At the DD-r2SCANH level, RbY2InS4 (space group P-6m2) shows a theoretical E_gap of 2.8 eV.
According to r2SCAN, Mg2Co3Ga (space group R-3m) (-2% biaxial strain in the (0001) plane) has a volume per atom of 13 Å³ per atom.